Computed values

r2SCAN meta-GGA run on Rb2KBiF6 [Fm-3m] finished: density of states effective mass for electrons = 11 mₑ, conduction band effective density of states N_c at 300 K = 8.8e+20 cm⁻³, E_CB2 − E_CB1 = 0.50 eV, m_h* = 3.2 mₑ, DOS effective mass m*_DOS (holes) = 6.8 mₑ, 300 K effective density of valence-band states N_V = 4.4e+20 cm⁻³
r2SCAN+rVV10 run on Na₆CaBr₈ [Fm3̄m] finished: density of states effective mass for electrons = 0.33 mₑ, conduction band effective density of states N_c at 300 K = 4.9e+18 cm⁻³, E_CB2 − E_CB1 = 0.95 eV, m_h* = 2.6 mₑ, DOS effective mass m*_DOS (holes) = 6.3 mₑ, 300 K effective density of valence-band states N_V = 4e+20 cm⁻³